DFT (r2SCAN) gives a vacant yttrium site paired with lanthanum incorporated on the yttrium sublattice in cubic yttrium oxide (Ia3̄) (in the lowest form on its migration path) (remark: a rival form or path lies close; not checked against measurements) a relaxation volume (charge -3, Fermi level at the valence band top) of 21.8 Å³ and a relaxation volume (charge -3, Fermi level at the conduction band bottom) of 8.7 Å³.

DD-r2SCAN predicts that the hydrogen interstitial paired with zirconium incorporated on the gallium sublattice in monoclinic gallium oxide (in its lowest form at each charge) (remark: the pair may not be bound; not checked against measurements) has a relaxation volume (charge +2, Fermi level at the valence band top) of 11.7 Å³, a relaxation volume (charge +2, Fermi level at the conduction band bottom) of 26.0 Å³, a slope of the formation energy with tensile biaxial strain in the (001) plane (charge +2, Fermi level at the valence band top) of -181 meV/% and a slope of the formation energy with tensile strain under uniaxial stress along [100] (charge +2, Fermi level at the valence band top) of -39 meV/%.

DFT (r2SCAN) predicts that S on Si's site next to Zn on Si's site in diamond cubic Si (Fd-3m) (in its lowest form at each charge) has a relaxation volume (charge 0) of 0.2 Å³, a slope of the formation energy with tensile biaxial strain in the (001) plane (charge 0) of -2 meV/% and a slope of the formation energy with tensile strain under uniaxial stress along [110] (charge 0) of -1 meV/%.

DFT (r2SCAN) predicts that sulfur incorporated on the oxygen sublattice paired with sulfur incorporated on the oxygen sublattice in monoclinic hafnium oxide (in its lowest form at each charge) (remark: not checked against measurements) has a relaxation volume (charge -1, Fermi level at the valence band top) of 11.3 Å³ and a relaxation volume (charge -1, Fermi level at the conduction band bottom) of 10.4 Å³.

hybrid DFT (HSE06) predicts that a vacant scandium site paired with gallium incorporated on the scandium sublattice in cubic scandium oxide (in the lowest form on its migration path) (remark: a rival form or path lies close; not checked against measurements) has a relaxation volume (charge -3, Fermi level at the valence band top) of 6.2 Å³ and a relaxation volume (charge -3, Fermi level at the conduction band bottom) of 2.3 Å³.

hybrid DFT (HSE06) predicts that beryllium incorporated on the silicon sublattice paired with arsenic incorporated on the silicon sublattice in 4H-silicon carbide (P6₃mc) (in its lowest form at each charge) (remark: not checked against measurements) has a relaxation volume (charge -1, Fermi level at the valence band top) of 0.8 Å³, a relaxation volume (charge -1, Fermi level at the conduction band bottom) of 0.4 Å³, a slope of the formation energy with tensile biaxial strain in the (001) plane (charge -1, Fermi level at the valence band top) of 11 meV/% and a slope of the formation energy with tensile strain under uniaxial stress along [100] (charge -1, Fermi level at the valence band top) of 4 meV/%.

DFT (r2SCAN) gives sulfur incorporated on the oxygen sublattice paired with aluminum incorporated on the silicon sublattice in quartz (silica) (P3₂21) (in its lowest form at each charge) (remark: not checked against measurements) a relaxation volume (charge -1, Fermi level at the valence band top) of 29.9 Å³, a relaxation volume (charge -1, Fermi level at the conduction band bottom) of 14.9 Å³, a slope of the formation energy with tensile biaxial strain in the (001) plane (charge -1, Fermi level at the valence band top) of -135 meV/%, a slope of the formation energy with tensile strain under uniaxial stress along [100] (charge -1, Fermi level at the valence band top, minimum over orientations) of -89 meV/% and a slope of the formation energy with tensile strain under uniaxial stress along [100] (charge -1, Fermi level at the valence band top, maximum over orientations) of -24 meV/%.

hybrid DFT (HSE06) predicts that magnesium incorporated on the hafnium sublattice paired with carbon incorporated on the oxygen sublattice in HZO (Pc) (an ordered alloy, in its lowest form at each charge) (remark: not checked against measurements) has a relaxation volume (charge +2, Fermi level at the valence band top) of 4.6 Å³, a relaxation volume (charge +2, Fermi level at the conduction band bottom) of 8.1 Å³, a slope of the formation energy with tensile biaxial strain in the (001) plane (charge +2, Fermi level at the valence band top) of -74 meV/% and a slope of the formation energy with tensile strain under uniaxial stress along [100] (charge +2, Fermi level at the valence band top) of -29 meV/%.